Calculated properties

With DFT (PBEsol), we obtain for KNa4AuSb2 (space group R-3m) a calculated smallest direct gap of 0.958 eV.
With GFN1-xTB (tight binding), we obtain for an isolated sheet of tungsten molybdenum sulfide (WMoS4) (uniaxially strained by -1% along a shortest lattice vector) an energy relative to the unstrained cell of 0.935 meV/atom and a uniaxial stress, positive in tension of -1.012 N/m.
Calculations on Mo7RuN8 (space group P-3m1) (-1% biaxial strain in the (0001) plane) with r2SCAN meta-GGA yield a density of states within about 0.4 eV of the Fermi level of 0.447 states/eV per atom.
Calculations on barium strontium zinc sulfide (BaSr7Zn4S12) (space group Pm, no. 6) with HSE06@PBE yield a calculated band gap of 3.40 eV.